Simulation summary

| Crystal | Symmetry | Case | measured | Theory | Result |
|---|---|---|---|---|---|
| HfCoNi$_{2}$Si$_{4}$ | Pm | -1% uniaxial strain along [100] | - | LAK | D(E) averaged from about 0.2 eV below to about 0.2 eV above E$_{F}$ 0.447 states/eV per atom |
| YGaAl2N4 | Pm | - | - | BLYP | directionally averaged hole effective mass (harmonic mean) 2.748 m_e |
| Sr$_{2}$ZrSnO$_{6}$ | P4/m | +1% biaxial strain in the (110) plane | - | PET-OMat-S (machine-learned potential) | average volume per atom 14.2 Å³ per atom |
| Ba4PdO6 | R-3c | +2.4% biaxial strain in the (10-10) plane | - | GGA-PBE | average volume per atom 18.3 Å³ per atom |
| ordered Mg$_{0.5}$Hg$_{1.5}$GeSe$_{4}$ | C2 | +1.6% biaxial strain in the (001) plane | - | GGA-PBE | conduction-band effective mass 0.09 m_e |
| Sr2TiSnO6 | P4/mmm | on the lattice of Ba2TiSnO6 | - | GGA-PBE | mean NN distance 2.196 angstrom; average distance from the Sr site to its 12 nearest neighbors 2.901 angstrom |
| K$_{4}$CuCrS$_{4}$ | I222 | - | - | PW91 | D(E) averaged from about 0.2 eV below to about 0.2 eV above E$_{F}$ 0.502 states/eV per atom; spin polarisation near the Fermi level 100 %; maximum site-projected spin moment 2.731 μ_B |
| GeC$_{7}$ | P$\bar{4}$3m | - | - | GFN1-xTB (tight binding) | isotropic shear modulus μ (Hill approximation) 280.7 GPa; Hill-averaged Young's modulus 676.9 GPa; single-crystal elastic constant C11 694.5 GPa; single-crystal elastic constant C12 228.0 GPa; single-crystal elastic constant C44 317.7 GPa; Poisson's ratio from the Hill-averaged bulk and shear moduli 0.206 |
| Ag$_{4}$CuAuIn$_{2}$ | Pmm2 | - | - | vdW-DF-C09 | formation enthalpy -0.04 eV per atom |
| Sn | Immm | at 1 GPa | Sn (I41/amd) at ambient pressure: Debye temperature = 200 K (calorimetric, limit T to 0 K) | GGA-PBE | θ$_{D}$ from elastic constants 110.1 K |
| HfSnS$_{4}$ | Imma | - | - | GGA-PBE | formation enthalpy -0.92 eV per atom |
| InCuSn | I4/mmm | - | - | PET-MAD-S 1.6 (machine-learned potential) | softest optical mode frequency at q = 0 (negative if unstable) -59.71 cm⁻¹ |
| Ti3Ni3GeSi2 | P-6 | - | - | MACE-MPA-0 (machine-learned potential) | K$_{0}$ 167 GPa |
| ScNbCS | R3m | -2.4% uniaxial strain along [0001] | - | r²SCAN | average volume per atom 14.2 Å³ per atom |
| Na$_{3}$Cu$_{5}$O$_{4}$ | Cm | -1.6% biaxial strain in the (001) plane | - | HSEsol | theoretical minimum vertical band gap 2.199 eV |
| V$_{2}$MnCoAs$_{2}$ | R3m | -1.5% biaxial strain in the (11-20) plane | - | GGA-PBE | E$_{strained}$ − E$_{unstrained}$ 6.458 meV/atom; mean in-plane stress σ$_{∥}$ (positive = tensile) -5.051 GPa |